Computed values

Formula	System	Functional	Remark	Result
SiOCN glass (H atomic fraction 11%, model stoichiometry Si40O40N18C10H14)	reaction Si-N + HCl → Si-Cl + H-N of one molecule with one Si-N bond, at one 1.75 Å bond picked for a low product, with the attacked Si bonded to 2 O and 2 N, and the leaving N to 3 Si at angles of 125° and 126° to the bond	r²SCAN+rVV10	this method missed its lab check on reaction energies; the glass is a bond-switching model	reaction free energy ΔG (T = 25 °C, p = 1 bar for each gas) -0.54 eV; reaction free energy ΔG (T = 400 °C, p = 1 bar for each gas) 0.03 eV; reaction free energy ΔG (T = 900 °C, p = 1 bar for each gas) 0.78 eV
amorphous In-Ga oxide (In:Ga = 1:1)	O atom (bonded to 3 In and 1 Ga; 3.15 Å from the defect) at an O vacancy (charge +2; the missing O was bonded to 1 In and 2 Ga; nearest metals Ga at 1.9 Å, In at 2.5 Å, Ga at 2.7 Å, In at 3.4 Å and Ga at 3.5 Å)	DFT (r2SCAN)	not checked against measurements; a learned potential made the glass; includes a lasting rearrangement of the glass; without the cell's charged background, about 0.2 eV higher per unit of positive charge; with the core hole its sign may differ	O 1s BE shift (initial state only) vs. mean O BE of the defect-free film 0.64 eV; O 1s binding energy shift in the initial-state approximation, relative to the same atom without the defect -0.17 eV
antipolar orthorhombic (Pbca) HfO2	clamped to the polar phase's (111) plane at -1% biaxial strain, in its own lowest orientation	DFT (r2SCAN)	not checked against measurements	computed band gap 4.90 eV
amorphous ternary oxide containing gallium and zinc in a mole ratio of 5 to 1	O atom (bonded to 3 Ga; 3.39 Å from the defect) (the lower in coupling of 2 such) at an O vacancy (charge +2; the missing O was bonded to 2 Ga and 1 Zn; nearest metals Ga at 2.0 Å, Zn at 2.4 Å, Ga at 2.9 Å, Ga at 3.0 Å and Ga at 3.1 Å)	DFT (r2SCAN)	such values missed their lab check; a learned potential made the glass; includes a lasting rearrangement of the glass	nuclear quadrupole coupling constant C_Q of ¹⁷O 5.92 MHz; EFG tensor asymmetry 0.21
gas-phase reaction AlF2Cl → AlFCl + F	-	CCSD(T)//PBE0-D3(BJ)	not checked against measurements	BDE at 298 K 646.5 kJ/mol
ZrO2/SiO2 on Si(001)	mean line of the regular Si atoms inside the amorphous SiO2 on the channel's upper face in a stack	r²SCAN ΔSCF on HSE06 geometries	one small model of the interface; the frozen core made Si's shifts 12% too large in test molecules; includes this model's interface dipole	Si 2p core-level shift with respect to the mean binding energy in the silicon interior 3.80 eV
the reaction Pt(CH2)(CH3)(CO)2* → Pt(CH3)(CO)2* + CH2* on Si-terminated PtSi(011) (axes b < a < c)	-	r²SCAN+rVV10//rev-vdW-DF2	this method puts whole depositions too far uphill	energy change of the surface reaction, each species adsorbed on its own 0.32 eV
In2O3(111) (bixbyite, Ia-3, fluorinated surface, 10.1 F/nm²)	etch step *InF4 + *O + HF(g) + HF(g) → *InF4-F + *O-H + HF(g) (HF splitting its H-F bond over InF4 and O, with a second HF as the proton's relay), 1.78 nm² cell	RPBE//r²SCAN+rVV10	not checked against measurements; a barrierless path may exist; a higher saddle may lie on the way; the saddle covers only a later part of the step; the saddle may be that of another motion; the surface has many forms, and lower ones may exist	energy of the transition state relative to the isolated reactants -0.22 eV
H/Si(110)	reaction Si3H8(g) + H* → SiH3* + Si2H6(g) (exchange with a surface group; the molecule's Si atom gives one of its own H atoms to the leaving group, and takes the surface's) at a surface Si atom, 1.25 nm² cell	transition-state theory on HSE06-D3(BJ)//r²SCAN+rVV10	not checked against measurements	log10(k/s⁻¹) from the adsorbed state at 800 °C 4.1; log10(k/s⁻¹) from the adsorbed state at 1000 °C 5.3
a-WO3 surface (4.1 OH nm⁻²) representing the native oxide of tungsten	reaction [C2H3O2]* + HfCl4 → Cl* + [C2H3O2]HfCl3 at a full inhibitor layer of acetic acid (bound by AcOH + OH* → C2H3O2* + H2O; 3.4 per nm²), less one molecule per cell,, 1.46 nm² cell	rev-vdW-DF2//r²SCAN+rVV10	not checked against measurements; one patch of a glass that a learned potential made	reaction energy from the separated reactants to the separated products -0.22 eV
sulfur at the [1-10] tilt Σ11 (113) symmetric coincidence-site-lattice grain boundary in FCC Rh	substituting on the most open Rh site, one solute atom per 0.84 nm²	DFT (r2SCAN)	this method missed its lab check	solute segregation energy, referenced to a substitutional site in bulk Rh (negative values favour segregation) -0.25 eV
non-crystalline In–Ga–Zn oxide with [In]:[Ga]:[Zn] = 1:3:2	O atom (neighbours Zn at 1.96 Å (which has 5 O), Zn at 2.05 Å (5 O), Zn at 2.05 Å (5 O), In at 2.11 Å (6 O)), defect-free, quenched sample 3	r²SCAN ΔSCF	not checked against measurements; a learned potential made the glass	O 1s BE shift vs. mean O BE of the defect-free film -0.44 eV
S-for-Al substitution at the Σ5 (310)[001] symmetric tilt grain boundary in NiAl of CsCl type	one solute atom per 0.78 nm²	DFT (PBEsol)	not checked against measurements	impurity segregation energy at the most favourable site with respect to a substitutional lattice site in bulk NiAl (negative = exothermic) -1.47 eV
BiBr + Br⁺ + 2e⁻ channel in the electron ionization of gas-phase BiBr2	-	PBE0-D3(BJ)//ωB97X-D3(BJ)	not checked against measurements	thermodynamic threshold energy at 0 K 14.08 eV
amorphous ternary oxide containing indium and gallium in a mole ratio of 2 to 1	In atom (neighbours O at 2.05, 2.06 and 2.11 Å; nearest metal In at 3.09 Å; 2.18 Å from the defect) at an O vacancy (charge +1; the missing O was bonded to 4 In; nearest metals In at 2.1 Å, In at 2.2 Å, In at 2.3 Å, In at 2.7 Å and Ga at 3.6 Å)	HSE06 on r²SCAN geometries	a learned potential made the glass; this form is never the stable one in HSE06	s-channel spin population in the atom's projector augmented-wave sphere 0.043 electrons; l = 1 projected spin population in the atom's PAW augmentation sphere 0.044 electrons; spin-up minus spin-down d occupation in the atom's PAW sphere 0.016 electrons
neutral Li atom interacting with a neutral Co atom in vacuum	lowest electronic state found, head-on collision, by centre-of-mass energy	scalar-relativistic r²SCAN	not checked against measurements; r2SCAN's free Co atom has a configuration that isn't the lowest in CCSD(T)	r_min at 1 eV 1.475 Å; r_min at 3 eV 1.294 Å; r_min at 10 eV 1.041 Å; r_min at 30 eV 0.827 Å; r_min at 100 eV 0.605 Å